Computed values

DFT (r2SCAN) predicts that DyP in Fm3̄m, No. 225 (remark: 4f moments left out) has a magnetic moment of 0.00 μB/atom.

In the lab, MoTe2 (P63/mmc) shows a band gap of 1.0 eV (2H, bulk, indirect). hybrid DFT (HSE06) gives 2H-MoTe₂ a theoretical band gap of 1.19 eV.